Calculated properties

Task: estimate the r2SCAN+D3(BJ) result for CdCs<sub>2</sub>F<sub>2</sub>Cl<sub>2</sub> in P4/mmm.
Answer: D<sub>calc</sub> 4.091 g/cm^3, mean nearest-neighbour (NN) spacing 2.631 Å, lattice parameter a 4.733 Å, unit-cell edge length c 8.828 Å and average distance from the Cs site to its 8 nearest neighbors 3.254 Å

Task: estimate the GGA-PBEsol result for In<sub>3</sub>Ge in Fm-3m.
Answer: lattice parameter a 7.233 Å, D<sub>calc</sub> 7.322 g/cm^3 and mean nearest-neighbour (NN) spacing 3.132 Å

Q: What does CHGNet 0.3.0 (machine-learned potential) give for cubic SrSnO3 in Pm-3m?
A: The polycrystalline longitudinal elastic wave velocity v<sub>l</sub> is 6.425 km/s, the transverse wave speed c<sub>T</sub> in a polycrystalline solid is 3.370 km/s and the Θ<sub>D</sub> (elastic) is 466.4 K.

Task: estimate the PET-OMat-S (machine-learned potential) result for Ga<sub>2</sub>InSb<sub>2</sub>As in P3m1 (under 6 GPa).
Answer: mean atomic volume 27.0 Å3/atom

Task: estimate the GGA-PBE result for AlInB<sub>2</sub>P<sub>4</sub> in R3m (remark: doubtful: the gap is so narrow that the bands may be crossed or inverted).
Answer: calculated direct gap E<sub>g</sub>,dir 0.194 eV

Q: What does GW (G0W0 from PBE) give for cubic perovskite lanthanum aluminium oxide (+2.25% equibiaxial strain in (001))?
A: The calculated direct gap E<sub>g</sub>,dir is 4.506 eV.
As measured, unstrained LaAlO3 (perovskite, R-3c) has a band gap of 5.6 eV.

Q: What does GGA-PBEsol give for In5P3As2 in R3m (-1.2% biaxial strain in the (0001) plane)?
A: The lattice parameter a is 4.166 Å, the unit-cell edge length c is 52.03 Å, the D<sub>calc</sub> is 5.204 g/cm^3, the mean nearest-neighbour (NN) spacing is 2.555 Å, the shortest bond length from P to its first coordination sphere is 2.542 Å and the first-shell P bond distance (max.) is 2.549 Å.

Q: What does GGA-PBE give for infinite-layer FeCaO<sub>2</sub> in P4/mmm?
A: The net magnetization is 0.70 μB/atom.

Task: estimate the r²SCAN result for NiTi<sub>3</sub>Si<sub>8</sub> in Cmmm (remark: doubtful: it includes the strain energy of another functional's geometry).
Answer: formation energy from the elements -0.26 eV atom⁻¹

Q: What does LAK give for MgSnAs2 in Ima2 (remark: doubtful: it includes the strain energy of another functional's geometry)?
A: The formation energy from the elements is 0.07 eV atom⁻¹.

Q: What does r²SCAN give for FeRbCs<sub>2</sub>O<sub>3</sub> in P2<sub>1</sub>3?
A: The maximum site-projected spin moment is 3.830 μ_B.

Task: estimate the GGA-PBE result for Zr<sub>5</sub>HfN<sub>6</sub> in P-6m2 (+2.4% equibiaxial strain in (11-20)).
Answer: lattice parameter a 3.234 Å, unit-cell edge length c 16.87 Å, D<sub>calc</sub> 7.958 g/cm^3, mean nearest-neighbour (NN) spacing 2.301 Å, shortest bond length from N to its first coordination sphere 2.284 Å and first-shell N bond distance (max.) 2.373 Å